{"compound": "Zr6Bi2Te", "space_group": "Amm2", "method": "r²SCAN", "elastic stiffness C11 [GPa]": 157, "elastic stiffness C12 [GPa]": 72.3, "elastic stiffness C13 [GPa]": 85.3, "elastic stiffness C22 [GPa]": 163, "elastic stiffness C23 [GPa]": 103, "elastic stiffness C33 [GPa]": 136}
{"compound": "MnNi2Rh", "space_group": "P4/mmm, tetragonal", "method": "r²SCAN", "elastic stiffness C11 [GPa]": 226, "elastic stiffness C12 [GPa]": 158, "elastic stiffness C13 [GPa]": 140, "elastic stiffness C33 [GPa]": 246, "elastic stiffness C44 [GPa]": 130, "elastic stiffness C66 [GPa]": 130}
{"compound": "SrCuGa2", "space_group": "R-3m", "method": "r²SCAN", "elastic stiffness C11 [GPa]": 129, "elastic stiffness C12 [GPa]": 39.2, "elastic stiffness C13 [GPa]": 27.1, "elastic stiffness C33 [GPa]": 87.4, "elastic stiffness C44 [GPa]": 28.1, "elastic stiffness C14 [GPa]": 16.4}
{"compound": "Pd2Te3", "space_group": "R-3", "method": "r²SCAN", "elastic stiffness C11 [GPa]": 107, "elastic stiffness C12 [GPa]": 56.9, "elastic stiffness C13 [GPa]": 39.7, "elastic stiffness C33 [GPa]": 63.2, "elastic stiffness C44 [GPa]": 19.0, "elastic stiffness C14 [GPa]": 0.0}
{"compound": "B4FeIr2Rh2Y2", "space_group": "Fmmm, orthorhombic", "method": "r²SCAN", "elastic stiffness C11 [GPa]": 449, "elastic stiffness C12 [GPa]": 101, "elastic stiffness C13 [GPa]": 111, "elastic stiffness C22 [GPa]": 294, "elastic stiffness C23 [GPa]": 154, "elastic stiffness C33 [GPa]": 418}
{"compound": "NaNd2O6Ru", "space_group": "P21/c, monoclinic", "method": "r²SCAN", "elastic stiffness C44 [GPa]": 75.5, "elastic stiffness C55 [GPa]": 57.3, "elastic stiffness C66 [GPa]": 68.0, "elastic stiffness C15 [GPa]": -3.6, "elastic stiffness C25 [GPa]": -10.4, "elastic stiffness C35 [GPa]": 12.3}
{"compound": "Sc2TaRu5B2", "space_group": "P4/mbm", "method": "r²SCAN", "elastic stiffness C11 [GPa]": 372, "elastic stiffness C12 [GPa]": 187, "elastic stiffness C13 [GPa]": 146, "elastic stiffness C33 [GPa]": 444, "elastic stiffness C44 [GPa]": 113, "elastic stiffness C66 [GPa]": 117}
{"compound": "scheelite-type SrMoO4", "space_group": "I41/a", "method": "r²SCAN", "elastic stiffness C16 [GPa]": -13.4}
{"compound": "As4ScY2Zr", "space_group": "P2/m, monoclinic", "method": "r²SCAN", "elastic stiffness C46 [GPa]": 21.7}
{"compound": "C6H16Cu2F4N2O6P2", "space_group": "P21/c, monoclinic", "method": "r²SCAN+rVV10", "elastic stiffness C11 [GPa]": 60.9, "elastic stiffness C12 [GPa]": 21.1, "elastic stiffness C13 [GPa]": 31.1, "elastic stiffness C22 [GPa]": 46.1, "elastic stiffness C23 [GPa]": 17.7, "elastic stiffness C33 [GPa]": 40.5}
{"compound": "FeGa4Rh5", "space_group": "P4/mmm, tetragonal", "method": "r²SCAN", "elastic stiffness C11 [GPa]": 302, "elastic stiffness C12 [GPa]": 167, "elastic stiffness C13 [GPa]": 167, "elastic stiffness C33 [GPa]": 305, "elastic stiffness C44 [GPa]": 91.3, "elastic stiffness C66 [GPa]": 96.1}
{"compound": "Ni2Rh6W", "space_group": "C2/m, monoclinic", "method": "r²SCAN", "elastic stiffness C11 [GPa]": 444, "elastic stiffness C12 [GPa]": 213, "elastic stiffness C13 [GPa]": 156, "elastic stiffness C22 [GPa]": 379, "elastic stiffness C23 [GPa]": 208, "elastic stiffness C33 [GPa]": 454}
{"compound": "C3Mo2ScTi", "space_group": "Cm, monoclinic", "method": "r²SCAN", "elastic stiffness C46 [GPa]": 5.3}
{"compound": "Ga3Rh4Y", "space_group": "R-3m, rhombohedral", "method": "r²SCAN", "elastic stiffness C11 [GPa]": 264, "elastic stiffness C12 [GPa]": 142, "elastic stiffness C13 [GPa]": 125, "elastic stiffness C33 [GPa]": 163, "elastic stiffness C44 [GPa]": 62.1, "elastic stiffness C14 [GPa]": -3.9}
{"compound": "Cr2MnMoO8", "space_group": "Cmmm, orthorhombic", "method": "r²SCAN+U", "elastic stiffness C44 [GPa]": 128, "elastic stiffness C55 [GPa]": 123, "elastic stiffness C66 [GPa]": 38.1}
{"compound": "orthorhombic Br3CsPb", "method": "r²SCAN+rVV10", "elastic stiffness C11 [GPa]": 25.7, "elastic stiffness C12 [GPa]": 16.5, "elastic stiffness C13 [GPa]": 12.4, "elastic stiffness C22 [GPa]": 30.1, "elastic stiffness C23 [GPa]": 12.9, "elastic stiffness C33 [GPa]": 29.5}